Simulation summary

| formula | case | theory | remark | result |
|---|---|---|---|---|
| isolated Ru atom on substrate-free 1H-WSe2 single layer with two side-by-side through-thickness Se divacancies | activated state for permeation through the membrane | r2SCAN+rVV10 | - | energy cost of deforming the sheet 2.86 eV |
| one Nb atom on free-standing monolayer h-BN with a six-atom hole (one ring) whose 6 rim atoms each carry one H | at the transition state for passing through | r2SCAN+rVV10 | - | energy cost of deforming the sheet 2.77 eV |
| one Cd atom on free-standing pristine monolayer 1H-WS2 | at the transition state for passing through | r2SCAN+rVV10 | - | energy cost of deforming the sheet 8.89 eV |
| Mn single atom on pristine 1T-phase SnS2 monolayer, free-standing | activated state for permeation through the membrane | r2SCAN+rVV10 | - | energy cost of deforming the sheet 3.30 eV |
| Ag adatom on free-standing 1L 1H-MoSe2 with a V_Mo + 3V_Se defect complex of adjacent sites, cut from the upper face | activated state for permeation through the membrane | r2SCAN+rVV10 | - | energy cost of deforming the sheet 0.74 eV |
| isolated W adatom on free-standing 1H-phase monolayer MoS2 with one S vacancy in the top surface, strained biaxially by +2% (tensile) | activated state for permeation through the membrane | r2SCAN+rVV10 | - | energy cost of deforming the sheet 6.69 eV |
| single Sc atom on suspended single-layer 1H-WSe2 with one V_Se in the top face | activated state for permeation through the membrane | r2SCAN+rVV10 | - | energy cost of deforming the sheet 6.10 eV |
| 1T-TiS2 monolayer, free-standing, with adjacent upper-face and lower-face S vacancies at minimum separation and one Al atom | activated state for permeation through the membrane | r2SCAN+rVV10 | - | energy cost of deforming the sheet 0.58 eV |
| one hafnium atom on an unsupported 1H-MoS2 monolayer with two neighbouring sulfur vacancies on the upper side | activated state for permeation through the membrane | r2SCAN+rVV10 | - | energy cost of deforming the sheet 5.34 eV |
| one Mn atom on free-standing pristine monolayer h-BN | at the transition state for passing through | r2SCAN+rVV10 | - | energy cost of deforming the sheet 11.91 eV |
| Cu single atom on a free-standing 1H-MoSe2 monolayer with a single O-for-Se substitution in the top Se layer | activated state for permeation through the membrane | r2SCAN+rVV10 | the path crosses beside the opening | energy cost of deforming the sheet 2.58 eV |
| isolated Mn atom on substrate-free 1H-WSe2 single layer with two side-by-side through-thickness Se divacancies | activated state for permeation through the membrane | r2SCAN+rVV10 | - | energy cost of deforming the sheet 2.42 eV |
| one Rh atom on free-standing monolayer 1H-MoSe2 with one Se vacancy in the upper face | at the transition state for passing through | r2SCAN+rVV10 | - | energy cost of deforming the sheet 4.53 eV |
| one Ir atom on free-standing monolayer 1H-MoSe2 with one Se vacancy in the upper face | at the transition state for passing through | r2SCAN+rVV10 | - | energy cost of deforming the sheet 5.20 eV |
| isolated xenon atom on freestanding graphene with a one-ring, six-atom nanopore whose 6 rim carbons are replaced by nitrogen | transition-state structure for through-plane transport | r2SCAN+rVV10 | - | substrate deformation energy 0.15 eV; total magnetic moment 0.00 μB |
| one Pt atom on free-standing monolayer h-BN with a six-atom hole (one ring) whose 6 rim atoms each carry one H | activated state for permeation through the membrane | r2SCAN+rVV10 | the highest hop lies on one face, not in the crossing | energy cost of deforming the sheet 0.58 eV |
| single Na atom on suspended single-layer 1H-TaS2 with one V_S in the top face | activated state for permeation through the membrane | rev-vdW-DF2 | - | energy cost of deforming the sheet 4.06 eV |
| single Co atom on freestanding pristine monolayer GaS | activated state for permeation through the membrane | r2SCAN+rVV10 | - | energy cost of deforming the sheet 0.83 eV |
| one Rh atom on free-standing pristine monolayer InSe | at the transition state for passing through | r2SCAN+rVV10 | - | energy cost of deforming the sheet 1.03 eV |
| one Au adatom on freestanding perfect 1H-WSe2 monolayer with the in-plane lattice expanded by 6% biaxially | activated state for permeation through the membrane | r2SCAN+rVV10 | - | energy cost of deforming the sheet 4.40 eV |
| single W atom on suspended h-BN monolayer with a tetravacancy centred on one N whose 6 edge atoms are substituted by O | activated state for permeation through the membrane | r2SCAN+rVV10 | - | energy cost of deforming the sheet 0.07 eV |
| isolated Ag adatom on free-standing 1H-phase monolayer MoS2 with one S vacancy in the top surface, strained biaxially by +4% (tensile) | activated state for permeation through the membrane | r2SCAN+rVV10 | - | energy cost of deforming the sheet 3.62 eV |
| 1T-PtSe2 monolayer, free-standing, with adjacent upper-face and lower-face Se vacancies at minimum separation and one Ti atom | activated state for permeation through the membrane | r2SCAN+rVV10 | - | energy cost of deforming the sheet 1.48 eV |
| one Mo atom on free-standing monolayer 1H-MoS2 with a vacancy of one Mo and three of its S neighbours (cut from the upper face) | activated state for permeation through the membrane | r2SCAN+rVV10 | a lower path may be missing | energy cost of deforming the sheet 1.49 eV |